According to GGA-PBEsol, BiInSb₂Te₆ [Imm2, No. 44] has a lowest Γ-point phonon frequency excluding acoustic modes (imaginary reported as negative) of 23.99 1/cm. At the r²SCAN level, YCrF₆ [R-3, No. 148] ((0001) in-plane biaxial strain of -3%) shows a lowest Γ-point phonon frequency excluding acoustic modes (imaginary reported as negative) of 70.54 1/cm. According to HSE, RbTaF3 [Pm-3m] (-1.5% biaxial strain in the (001) plane) has a lowest Γ-point phonon frequency excluding acoustic modes (imaginary reported as negative) of 66.09 1/cm. According to HSE, MnPdNi₄ [F-43m, No. 216] (remark: doubtful: the run may have ended in a false, metastable or unconverged electronic or spin state) has a lowest Γ-point phonon frequency excluding acoustic modes (imaginary reported as negative) of -190.5 1/cm. According to GGA-PBEsol, LiLa₂CuO₂Se₂ [P-4m2, No. 115] has a lowest Γ-point phonon frequency excluding acoustic modes (imaginary reported as negative) of 69.31 1/cm, a relative permittivity ε_r (electronic contribution, averaged over directions) of 7.084, a long-wavelength refractive index n_∞ averaged over polarisation directions of 2.662 and an extraordinary minus ordinary refractive index of -0.146. At the EAM (force field) level, Ag₁₀PtAu [Fmmm, No. 69] (+3% biaxial strain in (100), no Poisson relaxation) shows a lowest Γ-point phonon frequency excluding acoustic modes (imaginary reported as negative) of 35.43 1/cm. According to SG4, Sr6SnGeNF [F-43m] has a lowest Γ-point phonon frequency excluding acoustic modes (imaginary reported as negative) of -35.69 1/cm. According to r²SCAN, Ba₂AuP [R-3m, No. 166] has a lowest Γ-point phonon frequency excluding acoustic modes (imaginary reported as negative) of 54.07 1/cm, an average κ_L at room temperature of 1.209 W/mK, a lattice thermal conductivity perpendicular to the c axis at room temperature of 1.325 W/mK, a c-axis lattice thermal conductivity at room temperature of 0.978 W/mK and an average κ_L at room temperature (isotopically pure) of 1.210 W/mK. At the PET-OMat-S (machine-learned potential) level, Sc₆CuP₂ [P-62m, No. 189] shows a lowest Γ-point phonon frequency excluding acoustic modes (imaginary reported as negative) of 106.5 1/cm. According to GGA-PBEsol, Zn₄Te₃Se [Amm2, No. 38] has a lowest Γ-point phonon frequency excluding acoustic modes (imaginary reported as negative) of 12.37 1/cm. According to HSE06+D3, Hg₂Br₃I [Cm, No. 8] (at p = 2 GPa) has a lowest Γ-point phonon frequency excluding acoustic modes (imaginary reported as negative) of 14.25 1/cm. According to HSE, WZnAl₂ [I-4m2, No. 119] (at p = 5 GPa) has a lowest Γ-point phonon frequency excluding acoustic modes (imaginary reported as negative) of 148.9 1/cm. At the GGA-PBEsol level, CaZnBr₂ [R-3m, No. 166] shows a lowest Γ-point phonon frequency excluding acoustic modes (imaginary reported as negative) of 19.48 1/cm, a relative permittivity ε_r (electronic contribution, averaged over directions) of 3.923, a long-wavelength refractive index n_∞ averaged over polarisation directions of 1.981 and an extraordinary minus ordinary refractive index of -0.085. At the GGA-PBEsol level, Li₄AgCl₅ [R3m, No. 160] shows a lowest Γ-point phonon frequency excluding acoustic modes (imaginary reported as negative) of 20.94 1/cm, a relative permittivity ε_r (electronic contribution, averaged over directions) of 2.807, a long-wavelength refractive index n_∞ averaged over polarisation directions of 1.675 and an extraordinary minus ordinary refractive index of -0.008. At the GGA-PBEsol level, D019 Ti3Sn [P63/mmc] shows a lowest Γ-point phonon frequency excluding acoustic modes (imaginary reported as negative) of 79.63 1/cm. According to PET-OMAD-S (machine-learned potential), ZnLi3 [Pm-3m] has a lowest Γ-point phonon frequency excluding acoustic modes (imaginary reported as negative) of 182.9 1/cm.